Simulation summary

* CuPS3 [C2/m, No. 12]: r²SCAN+rVV10 magnetic moment 0.18 μB/atom
* In2CrF4 [I4/mmm]: r²SCAN+U magnetic moment 0.55 μB/atom
* Ga3CoHf3 [C2/m, No. 12]: r2SCAN magnetic moment 0.00 μB/atom
* NiCO3 [Pna21, No. 33]: r²SCAN+U magnetic moment 0.00 μB/atom